Relaxed structures from a DFT study of interstitial N at the Si core of the 90° Shockley partial in SiC (F-43m)

They can include metastable forms and reference structures, such as a clean host or a free molecule. Learned potentials proposed many of the starting structures, and made any amorphous part.

The defect in the dipole's cell (C288NSi288, charge +2, net moment 1 μB), relaxed in r2SCAN:
577
Lattice="15.0888 -15.1411 0.0158 16.9147 15.1411 -0.0209 0 0 12.3218" pbc="T T T"
Si 17.471 -12.289 0.013
C 17.404 -10.404 0.012
Si 19.156 -9.755 0.019
C 8.439 -7.892 0.01
C 19.141 -7.881 0.015
Si 15.605 -7.256 0.007
Si 20.907 -7.258 0.018
C 15.636 -5.363 0.006
C 20.925 -5.386 0.015
Si 22.697 -4.783 0.027
Si 12.072 -4.714 0.007
Si 17.427 -4.738 0.006
C 22.749 -2.9 0.025
C 27.843 -2.913 0.004
C 12.154 -2.808 0.017
C 17.528 -2.848 0
Si 14.009 -2.2 0.01
C 2.624 -0.317 0.007
C 14.254 -0.309 0.015
Si 16.083 0.326 -0.003
C 16.272 2.212 0.001
C 27.273 2.158 0.001
C 11.046 2.331 0.003
Si 18.082 2.841 -0.005
Si 12.825 2.905 0.004
C 18.151 4.73 0
C 23.549 4.674 0.024
C 12.858 4.764 0.01
Si 19.95 5.347 0.003
Si 25.352 5.321 -0.001
Si 9.349 5.401 -0.001
Si 14.63 5.381 0.004
C 9.34 7.248 0.004
C 19.961 7.245 -0.002
C 14.63 7.255 0.006
Si 11.104 7.863 0.023
Si 16.397 7.886 -0.002
Si 21.751 7.872 0.001
C 11.079 9.721 0.049
C 16.356 9.772 -0.008
C 21.722 9.777 -0.013
Si 12.825 10.361 0.004
Si 18.118 10.402 -0.015
Si 10.923 0.509 0.092
Si 23.546 2.75 0.062
Si 24.52 -2.32 0.169
C 25.056 -0.498 0.602
Si 8.592 0.503 1.158
C 26.591 -0.491 1.312
C 13.061 -12.935 1.542
Si 14.822 -12.297 1.546
C 14.743 -10.406 1.547
Si 11.13 -9.806 1.549
Si 16.509 -9.774 1.549
C 11.125 -7.884 1.547
C 16.491 -7.887 1.547
Si 12.924 -7.254 1.547
C 18.288 -5.374 1.547
C 7.53 -5.324 1.539
C 12.954 -5.348 1.548
Si 9.338 -4.668 1.519
Si 14.763 -4.732 1.546
C 20.143 -2.872 1.541
C 3.793 -2.844 1.534
C 14.865 -2.836 1.546
C 9.342 -2.705 1.482
Si 5.562 -2.211 1.531
Si 11.263 -2.16 1.547
Si 16.69 -2.208 1.538
C 22.167 -0.384 1.488
C 5.329 -0.311 1.546
C 16.934 -0.321 1.52
Si 3.484 0.324 1.539
Si 18.763 0.309 1.495
Si 30.179 0.313 1.505
C 3.293 2.212 1.533
C 13.637 2.236 1.548
C 18.959 2.195 1.527
C 8.484 2.315 1.492
Si 26.272 2.724 1.548
Si 20.797 2.798 1.531
Si 5.025 2.866 1.535
Si 15.432 2.859 1.542
Si 10.222 2.968 1.548
C 15.493 4.741 1.544
C 20.844 4.701 1.54
C 26.244 4.662 1.535
C 10.226 4.805 1.547
Si 6.712 5.383 1.54
Si 17.276 5.367 1.54
C 22.659 7.236 1.544
C 17.284 7.255 1.539
Si 13.749 7.883 1.549
Si 19.063 7.878 1.536
C 13.711 9.755 1.548
C 19.025 9.772 1.528
Si 15.46 10.398 1.533
Si 20.799 10.398 1.525
C 15.369 12.282 1.518
Si 17.107 12.927 1.515
C 16.9 14.819 1.509
C 20.053 -10.401 1.551
C 21.783 -7.899 1.555
Si 7.537 -7.254 1.551
Si 18.261 -7.256 1.551
Si 23.546 -7.287 1.558
C 23.539 -5.443 1.562
Si 20.063 -4.756 1.551
Si 25.288 -4.831 1.627
Si 21.92 -2.273 1.554
Si 26.963 -2.325 1.552
C 11.617 -0.271 1.605
Si 13.475 0.359 1.562
Si 22.652 5.315 1.563
Si 11.997 5.4 1.553
C 11.989 7.254 1.56
C 25.26 -2.99 1.715
C 24.385 2.104 1.654
Si 23.918 0.231 1.866
C 8.086 -0.313 2.755
Si 8.319 -2.182 3.001
C 29.284 -0.334 3.004
Si 21.339 0.266 3.018
Si 27.404 0.266 2.958
C 15.733 -12.93 3.082
Si 17.482 -12.294 3.085
C 12.053 -10.421 3.085
C 17.406 -10.411 3.086
Si 13.835 -9.782 3.085
Si 19.159 -9.774 3.087
C 8.436 -7.892 3.091
C 13.82 -7.885 3.085
C 19.136 -7.9 3.088
Si 15.605 -7.258 3.086
Si 20.897 -7.278 3.09
Si 10.226 -7.234 3.083
C 15.638 -5.365 3.085
C 20.901 -5.422 3.09
C 10.238 -5.293 3.073
Si 22.666 -4.843 3.095
Si 6.59 -4.725 3.081
Si 12.064 -4.702 3.084
Si 17.426 -4.738 3.085
C 22.671 -3.019 3.09
C 27.847 -2.897 3.099
C 6.519 -2.828 3.066
C 12.138 -2.795 3.084
C 17.526 -2.849 3.08
Si 2.861 -2.216 3.076
Si 14.011 -2.191 3.083
Si 19.32 -2.226 3.078
C 2.651 -0.322 3.069
C 14.293 -0.303 3.085
C 19.54 -0.338 3.055
Si 0.837 0.32 3.061
Si 16.113 0.329 3.069
Si 6.192 0.368 3.06
C 5.925 2.236 3.072
C 16.286 2.214 3.076
C 21.658 2.152 3.095
C 27.248 2.164 3.06
C 11.056 2.328 3.095
Si 18.092 2.839 3.071
Si 29.037 2.819 3.055
Si 7.64 2.892 3.086
Si 12.827 2.909 3.094
C 18.156 4.729 3.077
C 23.545 4.674 3.125
C 7.608 4.76 3.079
C 12.864 4.772 3.093
Si 19.953 5.344 3.08
Si 25.351 5.319 3.082
Si 9.352 5.417 3.085
Si 14.635 5.386 3.086
C 19.962 7.243 3.076
C 9.339 7.262 3.088
C 14.633 7.259 3.087
Si 11.109 7.862 3.106
Si 16.399 7.888 3.08
Si 21.75 7.869 3.08
C 11.089 9.709 3.131
C 16.357 9.773 3.074
C 21.72 9.773 3.067
Si 12.826 10.367 3.094
Si 18.118 10.401 3.068
C 18.023 12.291 3.056
Si 14.465 12.92 3.051
Si 10.926 0.478 3.158
Si 23.535 2.751 3.183
Si 24.352 -2.345 3.267
N 9.301 0.01 3.554
C 23.84 -0.513 3.731
C 22.3 -0.503 4.404
C 26.734 -0.378 4.543
C 13.048 -12.937 4.615
Si 14.817 -12.301 4.619
C 14.74 -10.41 4.624
C 20.054 -10.396 4.624
Si 11.149 -9.782 4.625
Si 16.507 -9.777 4.624
C 11.135 -7.87 4.62
C 16.489 -7.89 4.625
C 21.783 -7.886 4.63
Si 7.535 -7.252 4.633
Si 18.259 -7.26 4.624
Si 23.547 -7.274 4.645
Si 12.929 -7.246 4.622
C 18.283 -5.38 4.625
C 23.542 -5.424 4.649
C 7.527 -5.323 4.624
C 12.959 -5.344 4.618
Si 20.057 -4.768 4.626
Si 9.329 -4.655 4.615
Si 14.765 -4.729 4.622
C 20.129 -2.895 4.622
C 3.799 -2.843 4.617
C 14.868 -2.834 4.619
C 9.319 -2.68 4.594
Si 21.902 -2.329 4.612
Si 26.958 -2.267 4.629
Si 5.567 -2.204 4.608
Si 16.69 -2.204 4.619
Si 11.274 -2.123 4.622
C 5.328 -0.304 4.586
C 16.925 -0.317 4.617
C 11.722 -0.244 4.65
Si 3.496 0.327 4.592
Si 18.739 0.314 4.601
Si 30.159 0.311 4.561
Si 13.51 0.359 4.639
C 3.294 2.215 4.605
C 13.662 2.244 4.628
C 18.947 2.202 4.616
Si 20.777 2.814 4.62
Si 26.343 2.804 4.633
Si 5.023 2.869 4.606
Si 15.445 2.863 4.621
Si 10.243 3.008 4.639
C 15.502 4.746 4.624
C 20.837 4.712 4.625
C 26.28 4.709 4.618
C 10.236 4.834 4.629
Si 22.646 5.328 4.647
Si 6.709 5.397 4.611
Si 12.008 5.414 4.636
Si 17.283 5.369 4.62
C 22.657 7.243 4.626
C 11.995 7.265 4.644
C 17.288 7.257 4.619
Si 13.756 7.887 4.629
Si 19.066 7.879 4.617
C 13.717 9.755 4.627
C 19.028 9.774 4.609
Si 15.463 10.404 4.613
Si 20.802 10.4 4.607
C 15.371 12.291 4.597
Si 17.11 12.931 4.593
C 16.901 14.823 4.569
Si 25.299 -4.818 4.686
C 25.275 -2.969 4.739
C 24.56 2.14 4.738
C 8.491 2.368 4.688
Si 24.988 0.259 4.95
Si 8.871 0.621 5.091
Si 21.511 0.257 6.048
C 10.253 -5.316 6.141
C 12.162 -2.804 6.146
Si 8.301 -2.172 6.14
C 2.668 -0.312 6.144
C 19.625 -0.341 6.103
C 29.367 -0.336 6.117
Si 0.834 0.322 6.136
Si 27.57 0.265 6.076
C 21.69 2.154 6.137
Si 29.049 2.83 6.148
Si 18.125 10.408 6.149
C 18.032 12.3 6.138
Si 14.471 12.912 6.138
C 15.726 -12.928 6.157
Si 17.474 -12.29 6.157
C 12.057 -10.413 6.166
C 17.405 -10.404 6.161
Si 13.838 -9.777 6.166
Si 19.156 -9.753 6.157
C 8.439 -7.889 6.173
C 13.821 -7.88 6.164
C 19.142 -7.879 6.162
Si 15.606 -7.255 6.165
Si 20.906 -7.252 6.168
Si 10.232 -7.241 6.158
C 15.637 -5.362 6.164
C 20.925 -5.381 6.17
Si 22.697 -4.781 6.187
Si 6.589 -4.718 6.164
Si 12.073 -4.707 6.154
Si 17.427 -4.737 6.164
C 22.749 -2.898 6.186
C 27.845 -2.909 6.166
C 6.514 -2.819 6.159
C 17.528 -2.846 6.161
Si 2.874 -2.206 6.159
Si 14.02 -2.191 6.158
Si 19.331 -2.223 6.154
C 7.783 -0.308 6.212
C 14.303 -0.306 6.172
Si 16.103 0.328 6.16
Si 6.043 0.365 6.157
Si 10.986 0.563 6.164
C 16.285 2.215 6.163
C 27.274 2.159 6.161
C 5.892 2.255 6.159
C 11.111 2.399 6.177
Si 18.088 2.844 6.157
Si 23.546 2.751 6.224
Si 12.864 2.937 6.172
Si 7.581 2.989 6.166
C 18.156 4.733 6.162
C 23.549 4.676 6.187
C 7.582 4.821 6.169
C 12.882 4.792 6.172
Si 19.953 5.35 6.164
Si 25.352 5.323 6.162
Si 9.349 5.422 6.17
Si 14.646 5.397 6.167
C 19.964 7.248 6.16
C 9.341 7.263 6.171
C 14.641 7.268 6.169
Si 11.107 7.872 6.187
Si 16.405 7.895 6.16
Si 21.752 7.875 6.163
C 11.081 9.728 6.212
C 16.362 9.78 6.155
C 21.723 9.779 6.152
Si 12.827 10.366 6.166
Si 24.52 -2.319 6.331
C 25.056 -0.497 6.764
C 26.592 -0.489 7.472
C 9.396 -2.748 7.626
Si 8.547 0.524 7.635
C 13.062 -12.933 7.699
Si 14.823 -12.295 7.701
C 14.744 -10.405 7.704
C 20.034 -10.362 7.697
Si 11.132 -9.805 7.707
Si 16.51 -9.773 7.704
C 11.126 -7.883 7.702
C 16.492 -7.886 7.705
C 21.774 -7.866 7.713
Si 12.925 -7.252 7.704
Si 18.262 -7.255 7.706
Si 23.544 -7.276 7.722
Si 7.54 -7.246 7.715
C 18.288 -5.373 7.705
C 23.539 -5.435 7.726
C 7.542 -5.309 7.702
C 12.953 -5.343 7.701
Si 20.063 -4.754 7.71
Si 9.356 -4.681 7.672
Si 14.763 -4.73 7.705
C 20.142 -2.871 7.702
C 3.819 -2.822 7.707
C 14.863 -2.834 7.705
Si 21.919 -2.271 7.716
Si 26.963 -2.323 7.713
Si 5.592 -2.153 7.713
Si 11.301 -2.153 7.67
Si 16.689 -2.207 7.7
C 22.166 -0.383 7.65
C 5.298 -0.259 7.735
C 11.657 -0.263 7.698
C 16.932 -0.32 7.692
Si 3.467 0.342 7.704
Si 18.761 0.309 7.662
Si 30.183 0.314 7.659
Si 13.474 0.351 7.698
C 3.264 2.227 7.687
C 13.653 2.233 7.709
C 18.961 2.197 7.691
C 8.455 2.337 7.691
Si 26.273 2.724 7.709
Si 20.798 2.801 7.694
Si 4.975 2.915 7.677
Si 15.438 2.858 7.705
Si 10.23 2.965 7.713
C 15.499 4.742 7.706
C 20.846 4.705 7.702
C 26.246 4.663 7.696
C 10.221 4.804 7.713
Si 22.655 5.32 7.726
Si 6.689 5.431 7.693
Si 11.998 5.399 7.712
Si 17.281 5.371 7.702
C 22.664 7.245 7.706
C 11.989 7.254 7.723
C 17.29 7.26 7.701
Si 13.751 7.884 7.71
Si 19.07 7.887 7.698
C 13.712 9.757 7.709
C 19.037 9.784 7.692
Si 15.462 10.4 7.695
Si 20.814 10.42 7.69
C 15.372 12.285 7.679
Si 17.11 12.93 7.675
C 16.909 14.823 7.657
Si 25.289 -4.827 7.789
C 24.386 2.105 7.815
C 25.26 -2.987 7.877
Si 23.918 0.232 8.028
C 9.142 -0.301 9.14
Si 27.405 0.267 9.118
C 15.72 -12.927 9.244
Si 17.464 -12.284 9.247
C 12.054 -10.42 9.245
C 17.399 -10.403 9.248
Si 13.836 -9.781 9.245
Si 19.148 -9.757 9.249
C 13.82 -7.882 9.245
Si 15.606 -7.257 9.246
Si 10.233 -7.241 9.243
C 15.637 -5.364 9.246
C 10.249 -5.31 9.232
Si 6.645 -4.658 9.245
Si 12.068 -4.703 9.241
Si 17.426 -4.74 9.247
C 17.523 -2.851 9.244
C 12.141 -2.79 9.244
C 6.643 -2.671 9.238
Si 2.859 -2.204 9.237
Si 14.006 -2.193 9.246
Si 19.319 -2.227 9.241
Si 8.587 -2.145 9.201
C 2.623 -0.31 9.23
C 19.539 -0.339 9.221
C 29.287 -0.333 9.161
Si 0.82 0.323 9.22
Si 16.091 0.328 9.239
Si 21.338 0.267 9.181
C 11.026 2.25 9.242
C 16.282 2.212 9.242
C 27.25 2.164 9.221
C 5.823 2.366 9.228
Si 18.09 2.84 9.235
Si 29.039 2.82 9.215
Si 12.804 2.873 9.245
Si 7.563 2.996 9.225
C 18.159 4.733 9.24
C 7.579 4.827 9.226
Si 25.353 5.319 9.243
Si 9.345 5.42 9.248
Si 14.625 5.373 9.245
Si 19.958 5.353 9.242
C 14.628 7.249 9.247
C 19.975 7.26 9.238
Si 16.397 7.885 9.24
Si 21.769 7.894 9.241
C 16.357 9.771 9.235
C 21.758 9.823 9.23
Si 18.12 10.404 9.229
C 18.022 12.294 9.217
Si 14.464 12.92 9.211
C 8.44 -7.892 9.252
C 19.132 -7.889 9.25
Si 20.892 -7.264 9.254
C 20.899 -5.412 9.253
Si 22.665 -4.839 9.258
C 22.671 -3.016 9.252
C 27.847 -2.898 9.26
C 14.251 -0.304 9.256
Si 10.882 0.374 9.256
Si 5.992 0.518 9.312
C 21.658 2.153 9.257
Si 23.536 2.753 9.345
C 12.849 4.745 9.25
C 23.546 4.676 9.286
C 9.339 7.264 9.251
Si 11.108 7.861 9.268
C 11.089 9.708 9.292
Si 12.825 10.366 9.255
Si 24.353 -2.343 9.429
C 23.841 -0.512 9.892
Si 8.099 0.537 10.394
C 22.301 -0.503 10.566
C 26.736 -0.378 10.703
Si 30.154 0.311 10.724
C 8.437 2.33 10.727
C 16.89 14.823 10.733
C 13.045 -12.937 10.779
Si 14.814 -12.3 10.785
C 14.739 -10.409 10.788
C 20.035 -10.364 10.802
Si 11.15 -9.784 10.788
Si 16.507 -9.776 10.791
C 11.136 -7.872 10.784
C 16.488 -7.89 10.79
C 21.778 -7.875 10.797
Si 18.258 -7.26 10.792
Si 23.546 -7.273 10.807
Si 7.539 -7.249 10.792
Si 12.929 -7.246 10.785
C 18.283 -5.381 10.79
C 23.541 -5.423 10.81
C 7.542 -5.314 10.785
C 12.956 -5.341 10.784
Si 20.057 -4.769 10.792
Si 25.298 -4.818 10.847
Si 9.355 -4.687 10.785
Si 14.764 -4.729 10.786
C 20.129 -2.896 10.785
C 3.804 -2.836 10.77
C 9.394 -2.753 10.787
C 14.86 -2.834 10.787
Si 21.902 -2.328 10.774
Si 26.958 -2.268 10.79
Si 5.569 -2.164 10.766
Si 11.28 -2.167 10.81
Si 16.684 -2.208 10.783
C 5.184 -0.288 10.789
C 16.91 -0.32 10.781
Si 3.415 0.336 10.783
Si 18.733 0.313 10.764
Si 13.44 0.352 10.807
C 3.261 2.226 10.777
C 13.633 2.227 10.789
C 18.945 2.201 10.779
Si 20.776 2.814 10.781
Si 26.344 2.804 10.794
Si 4.975 2.916 10.783
Si 10.191 2.923 10.764
Si 15.429 2.854 10.781
C 15.491 4.737 10.785
C 20.838 4.714 10.786
C 26.282 4.707 10.778
C 10.216 4.776 10.78
Si 22.647 5.331 10.807
Si 6.696 5.415 10.779
Si 11.986 5.384 10.791
Si 17.277 5.365 10.78
C 11.985 7.242 10.803
C 22.661 7.25 10.786
C 17.286 7.254 10.779
Si 13.747 7.874 10.789
Si 19.067 7.881 10.778
C 13.712 9.745 10.787
C 19.032 9.776 10.769
Si 15.458 10.398 10.773
Si 20.808 10.411 10.767
C 15.365 12.287 10.757
Si 17.103 12.929 10.753
C 25.275 -2.97 10.9
C 11.566 -0.271 10.852
C 24.561 2.14 10.899
Si 24.989 0.259 11.111
C 7.834 -0.298 12.033
Si 8.306 -2.166 12.246
Si 21.511 0.257 12.207
Si 27.569 0.264 12.238
C 15.722 -12.929 12.328
C 12.056 -10.414 12.33
Si 13.837 -9.778 12.33
C 13.82 -7.88 12.327
Si 10.233 -7.246 12.327
C 10.254 -5.324 12.321
Si 6.59 -4.72 12.321
C 6.515 -2.82 12.306
Si 2.859 -2.21 12.315
Si 19.331 -2.224 12.315
C 19.626 -0.342 12.261
C 29.365 -0.338 12.281
Si 0.813 0.319 12.311
Si 6.019 0.357 12.294
C 5.889 2.243 12.301
C 21.69 2.153 12.297
Si 29.048 2.83 12.312
Si 7.594 2.945 12.284
C 7.587 4.788 12.31
C 18.021 12.293 12.294
Si 14.469 12.91 12.299
